According to r2SCAN+rVV10, Sn_6 on 2D hexagonal BN (monolayer) (lowest flat-lying form) has a shortest Sn-Sn distance in the cluster of 2.71 Å, a shortest distance to a surface N atom of 3.48 Å, a Σq_Bader over the cluster atoms of 0.11 e, a Hirshfeld-partitioned net spin moment on the supported cluster of 0.0 μB and a metal–support adhesion energy of the whole cluster, with the free cluster held in its adsorbed shape (positive if bound) of 0.90 eV.